Simulation summary

Within r2SCAN+rVV10, the etch step COF2(g) → COF (on 1 O and 1 Ti) + F (on 1 Ti) (COF2 breaking its C-F bond) on clean TiO2 anatase (101) (cell area 1.16 nm²) (remark: not checked against measurements; the path starts from an adduct; the saddle covers only a later part of the step; the saddle covers only part of the step) is found to have a backward barrier of 1.35 eV.
Within r²SCAN, V_O near the a-SiO2/a-InGaZnO4 interface, model 2 (0.4 Å into the amorphous SiO2 from interface 1, total charge +1, reaction: H in the O vacancy → the vacancy + H on a nearby anion) (remark: one path at one site in one model; may include a change elsewhere in the stack; the products have a lower arrangement; not checked against measurements) is found to have a backward barrier of 0.91 eV and a ΔE_rxn of 2.28 eV.
Within rev-vdW-DF2//r2SCAN+rVV10, the reaction O-GaMe2* → O-Ga(CH2)* + CH4 (hydrogen transfer between ligands; following O-H* + GaMe3 → O-GaMe2* + CH4; the grafted Ga is bonded to one O and one OH of the surface) on α-cristobalite SiO2(101) with 4.9 single silanols per nm² (1.63 nm² cell) (remark: not checked against measurements; a lower path may exist; other bonds change too) is found to have a reverse barrier height with respect to the products in their adsorbed state of 4.04 eV.
Within rev-vdW-DF2//r2SCAN+rVV10, the reaction Si3H8(g) → SiH(SiH3)2* + H* (dissociative adsorption) at two neighbouring rebonded atoms at a step's foot (bare Si and bare Si) on clean Si(001)-2×1 with rebonded SB steps (4.73 nm² cell) (remark: r2SCAN+rVV10 missed its lab check on barriers; a structure isn't fully relaxed; its electronic state is in doubt; other bonds change too; the steps were kept buckled, though a level form with spins is lower in some methods) is found to have a reverse activation barrier E_a(rev) of 1.90 eV.
The ligand transfer F* + AlCl(CH3)2 → Cl* + AlF(CH3)2, which hands Cl to a top Ga atom (originally bonded to 3 F and 2 O; already with 1 Cl in place of as many F) on fluorinated β-Ga2O3(010) with 11.6 F/nm² (1.37 nm² supercell) was studied in ωB97M-V//r2SCAN+rVV10 (remark: r2SCAN+rVV10 missed its lab check on barriers; a higher saddle may lie on the way; other bonds change too; the surface is metastable, as it has a lower form), where its energy barrier of the back reaction from the adsorbed products equals 0.33 eV.
Within rev-vdW-DF2//r2SCAN+rVV10, the etch step (*Si)GeF3 + *Si-F → *Si + *Si + GeF4(g) (GeF4 leaving, with a neighbour's F; once the site has reacted with 2 F2) on (100)-(2×1) Si0.5Ge0.5 with one F on each dimer atom (initial first coordination shell of one Ge: F at 1.70, 1.74, 1.75 Å and Si at 2.38 Å, in-plane cell area 1.22 nm²) (remark: r2SCAN+rVV10 missed its lab check on barriers; a higher saddle may lie on the way; a lower path may exist; one random arrangement of the alloy; other bonds change too; the saddle covers only a later part of the step; the saddle covers only part of the step) is found to have an activation energy of the reverse reaction, measured from an intermediate of 0.69 eV.
Within rev-vdW-DF2//r2SCAN+rVV10, the etch step *Pt + *O → PtO(g) (the Pt is an adatom, and takes O from the terrace) on Pt(111) whose terrace holds 0.9 O atoms per nm² (1.07 nm² supercell) (remark: not checked against measurements; its electronic state is in doubt; the product is barely a minimum) is found to have an energy barrier of the back reaction from the adsorbed products of 0.05 eV.
Si4O5N2/Si(001) interface with a nearby oxygen vacancy (0.3 Å into the amorphous Si4O5N2 from interface 1, total charge 0, reaction: Si-Si + NH3 → Si-NH2 + H-Si) was studied in HISS (remark: one path at one site in one model; an end point may not be fully relaxed; more than one step, with one saddle converged; not checked against measurements), where its backward barrier equals 3.19 eV.